First-principles data

Formula, Space group, Method, Remark, Result, expt.
rock salt strontium sulfide, -, DFT-r2SCAN, -, ⟨ε_∞⟩ 4.272; directionally averaged long-wavelength refractive index 2.067; birefringence (n_e − n_o) 0.000, "electronic permittivity = 4.36 (rock-salt), refractive index = 2.11 (at 590 nm)"
Ca4Sb2Se, "P-6m2, #187", DFT-PBEsol, doubtful, ⟨ε_∞⟩ 7.612, -
LaScBr4Cl2, "Pm, #6", r²SCAN+D3(BJ), -, ⟨ε_∞⟩ 3.933; directionally averaged long-wavelength refractive index 1.983, -
Rb2SnBr3Cl3, "Fmm2, #42", DFT-PBE, -, ⟨ε_∞⟩ 2.978; directionally averaged long-wavelength refractive index 1.726, -
ordered YSc0.5In1.5N3, "C2, #5", DFT-PBEsol, -, ⟨ε_∞⟩ 9.562; directionally averaged long-wavelength refractive index 3.092, -
hafnium tetrachloride, "P2/c, #13", PBE+D3(BJ), -, ⟨ε_∞⟩ 3.215, -
ordered Mg0.5Zn0.5Te, "Cm, #8", DFT-PBEsol, doubtful, ⟨ε_∞⟩ 7.301; directionally averaged long-wavelength refractive index 2.702, -
ordered Ga0.5Al0.5Sb0.5As0.5, "I212121, #24", DFT-PBE, doubtful, ⟨ε_∞⟩ 14.06, -
Be6TeS5, "Cm, #8", DFT-PBEsol, -, ⟨ε_∞⟩ 5.900; directionally averaged long-wavelength refractive index 2.429, -
Na2BrCl, P4/mmm, PBE+D3(BJ), -, ⟨ε_∞⟩ 2.661; directionally averaged long-wavelength refractive index 1.631; birefringence (n_e − n_o) -0.006, -
NaInS2, "R-3m, #166", DFT-PBEsol, -, ⟨ε_∞⟩ 6.009; directionally averaged long-wavelength refractive index 2.451, -
Be2SeS, P-4m2, PBE+D4, -, ⟨ε_∞⟩ 5.652; directionally averaged long-wavelength refractive index 2.377; birefringence (n_e − n_o) 0.000, -
BaPbLaPO6, F-43m, DFT-PBEsol, -, ⟨ε_∞⟩ 5.765; directionally averaged long-wavelength refractive index 2.401; birefringence (n_e − n_o) 0.000, -
ordered Hf0.5Ti0.5O2, "I-4m2, #119", DFT-PBEsol, -, ⟨ε_∞⟩ 5.414; directionally averaged long-wavelength refractive index 2.327; birefringence (n_e − n_o) -0.143, "Hf0.5Ti0.5O2 (orthorhombic, Pbcn): refractive index = 2.2 (film, at 550 nm, annealed, XPS Hf:Ti 0.38:0.62)"
Na2PdH4, "I4/mmm, #139", DFT-PBEsol, -, ⟨ε_∞⟩ 3.662; directionally averaged long-wavelength refractive index 1.914; birefringence (n_e − n_o) -0.028, -
tetragonal PTO, "P4mm, #99", DFT-PBEsol, -, ⟨ε_∞⟩ 6.251; directionally averaged long-wavelength refractive index 2.500, "electronic permittivity = 6.25, refractive index = 2.75 (tetragonal, at 589 nm)"
ordered Sn0.25Ge0.75O2, "C2, #5", DFT-PBEsol, -, ⟨ε_∞⟩ 3.186; directionally averaged long-wavelength refractive index 1.785, -
TiSiC2, "P63mc, #186", DFT-PBEsol, doubtful, ⟨ε_∞⟩ 15.08; directionally averaged long-wavelength refractive index 3.883, -
SnZnTe2, "R3m, #160", PBE+D3(BJ), doubtful, ⟨ε_∞⟩ 13.76; directionally averaged long-wavelength refractive index 3.709, -
CaMg3Se4, Pm-3m, DFT-PBEsol, -, ⟨ε_∞⟩ 6.671; directionally averaged long-wavelength refractive index 2.583; birefringence (n_e − n_o) 0.000, -
ordered Sc0.5Al0.5N, "R-3m, #166", DFT-PBEsol, -, ⟨ε_∞⟩ 8.056, -
AlGaO3, "Pm, #6", DFT-PBEsol, -, ⟨ε_∞⟩ 3.786; directionally averaged long-wavelength refractive index 1.946, -
defect chalcopyrite cadmium indium selenide, "I-4, #82", DFT-PBE, doubtful, ⟨ε_∞⟩ 7.509; directionally averaged long-wavelength refractive index 2.740, -
Na4AgCl3Br2, "Immm, #71", DFT-r2SCAN, -, ⟨ε_∞⟩ 2.890; directionally averaged long-wavelength refractive index 1.700, -